Calculated properties

ordered In0.75Ga0.25Se0.5S0.5 [R3m, No. 160], (0001)-plane biaxial strain: +2.4% by r2SCAN+D3(BJ) -> strain energy 8.824 meV per atom, ⟨σ∥⟩ (tension positive) 2.153 GPa
NaLiNb2O6 [R3] by CHGNet 0.3.0 (machine-learned potential) -> volume 12 Å³ per atom
CoSiV [Pnma, No. 62], (001)-plane biaxial strain: +3% by r²SCAN (remark: doubtful: the average over energy may be far from the value at the Fermi level itself, and can even change the other way) -> near-Fermi-level density of states (DOS, window half-width ≈ 0.4 eV) 0.664 states/eV per atom
ZrSiO4 [I41/amd] by HSE06@PBE -> computed Eg^dir 7.222 eV
cubic SrZrO3 [Pm-3m] by GGA-PBEsol -> average electron effective mass 0.49 m_0
rhombohedral Al4C3, (0001)-plane biaxial strain: -1.6% by PW91 -> mh* (harmonic average over directions) 0.747 m_0, strain energy 8.249 meV per atom, ⟨σ∥⟩ (tension positive) -7.254 GPa
ordered AlAs0.875Sb0.125 [Pm, No. 6] by GGA-PBEsol -> shortest Sb nearest-neighbour distance 2.597 Å, maximum first-shell bond length around antimony 2.637 Å
GdNi8Rh2Si2 [P4/nmm, No. 129] by PBE+U -> cell length a 8.321 Å, lattice constant c 4.822 Å
GeS2Sb2Te2 [Imm2, No. 44] by GGA-PBE -> volume 29 Å³ per atom
Y2HfTiO7 [Cm], -1% biaxial strain in the (010) plane by GGA-PBE (remark: doubtful) -> average electron effective mass 7.01 m_0
S2Ta, two-dimensional structure by DFT-LDA -> near-Fermi-level density of states (DOS, window half-width ≈ 0.2 eV) 0.503 states/eV per atom
RuNiCu [I4mm] by GGA-PBE -> cell length a 2.588 Å, lattice constant c 11.06 Å, mass density 10.01 g/cm^3, mean NN distance 2.547 Å, shortest Cu nearest-neighbour distance 2.566 Å, maximum first-shell bond length around copper 2.692 Å